Computed values

compound  symmetry  case  method  remark  surface energy σ [J/m²]  observed
PdZnIn4  P4/mmm  (101) surface, 11.1 Å film  DFT-PBEsol  -  0.7  -
La₂Mg₅Ca(100) slab  I4/mmm, no. 139  film thickness 5.0 Å  DFT-HSE06  doubtful: it includes the strain energy of another functional's geometry  0.7  -
TaMn2Ge  Fm-3m  (110) surface, 10.4 Å film  DFT-r2SCAN  -  1.6  -
germanium(IV) oxide(001) slab  C2/m, no. 12  film thickness 10.6 Å  DFT-r2SCAN  -  0.7  -
GaRh₂Mn(110) slab  Fm3̄m, no. 225  film thickness 10.6 Å  DFT-PBEsol  -  2.1  -
SnAg₂(100) slab  I4/mmm, no. 139  film thickness 5.5 Å  DFT-HSE06  doubtful: it includes the strain energy of another functional's geometry  0.6  -
Zr₃Hf₂N₅(001) slab  I4/mmm, no. 139  film thickness 11.3 Å  PET-MAD-S 1.6 (machine-learned potential)  -  1.4  -
PdMoV₂(110) slab  P4/mmm, no. 123  film thickness 10.8 Å  r2SCAN+SOC  -  2.3  -
Ag2Cu  P4/nmm  (100) surface, 9.9 Å film  DFT-PBEsol  -  1.3  -
CuPt₃(112̄0) slab  R3̄m, no. 166  film thickness 6.8 Å  DFT-HSE06  doubtful: it includes the strain energy of another functional's geometry  1.9  -
D019 AlLa₃(0001) slab  -  film thickness 5.4 Å  DFT-PBEsol  -  0.9  -
Sr2Ag2Ga  C2/c  (100) surface, 10.0 Å film  DFT-PBEsol  -  0.6  -
Zn₄PdPt₅(110) slab  P4/mmm, no. 123  film thickness 7.9 Å  DFT-r2SCAN  -  1.8  -
copper divanadate(010) slab  Fdd2, no. 43  film thickness 15.2 Å  DFT-HSE06  not the ground state  0.4  -
Ga₂Ta₃Zr(110) slab  Fmm2, no. 42  film thickness 6.7 Å  BEEF-vdW  doubtful: it includes the strain energy of another functional's geometry  2.2  -
Hf₃Si(111) slab  Pm3̄m, no. 221  film thickness 12.2 Å  DFT-PBEsol  -  1.8  -
LiNbO3-type MgTiO3  R3c  (11-20) surface, 7.6 Å film  DFT-r2SCAN  -  1.6  -
Fe₃V₂Ta(110) slab  P4/mmm, no. 123  film thickness 9.9 Å  r2SCAN+rVV10  -  3.2  -
Ni₃Sb₂As₂(010) slab  P2₁/c, no. 14  film thickness 6.4 Å  HISS  doubtful: it includes the strain energy of another functional's geometry  1.0  -
Sn₂In₃Mg(010) slab  Cmmm, no. 65  film thickness 14.3 Å  DFT-r2SCAN  doubtful  0.3  -
NiRu₄Hf₅(110) slab  P4/mmm, no. 123  film thickness 6.8 Å  r2SCAN+rVV10  -  2.6  -
Pd7SnP2  Fmmm  (110) surface, 7.9 Å film  r2SCAN+D3(BJ)  doubtful: it includes the strain energy of another functional's geometry  1.6  -
PdNbSi(101̄0) slab  P6̄2m, no. 189  film thickness 14.8 Å  DFT-HSE06  doubtful: it includes the strain energy of another functional's geometry  2.1  -
Al₆Au₂Pd(001) slab  Immm, no. 71  film thickness 19.0 Å  DFT-PBEsol  -  1.3  -
IrGe  Pnma  (100) surface, 13.9 Å film  DFT-r2SCAN  -  2.2  -
zinc monoselenide(001) slab  Pmmn, no. 59  film thickness 8.0 Å  PET-OMAD-S (machine-learned potential)  -  1.1  ZnSe (F-43m): surface energy 0.6 J/m² ((110) face, fracture energy, fracture experiments)
IrNb₂Si₂(100) slab  P4/mbm, no. 127  film thickness 12.2 Å  r2SCAN+SOC  -  2.4  -
rubidium trichlorostannate(010) slab  Amm2, no. 38  film thickness 19.0 Å  rev-vdW-DF2  doubtful: it includes the strain energy of another functional's geometry  0.1  -
Ga₂CuBa(001) slab  Cmcm, no. 63  film thickness 7.1 Å  DFT-HSE06  doubtful: it includes the strain energy of another functional's geometry  0.9  -
IrNb(001) slab  Pmma, no. 51  film thickness 14.5 Å  DFT-r2SCAN  -  2.5  -
Y₂MgCa(110) slab  P4/mmm, no. 123  film thickness 10.6 Å  rev-vdW-DF2  doubtful: it includes the strain energy of another functional's geometry  0.9  -
nickel monoselenide(001) slab  P4₂/mnm, no. 136  film thickness 10.7 Å  DFT (LDA)  doubtful: it includes the strain energy of another functional's geometry  1.0  -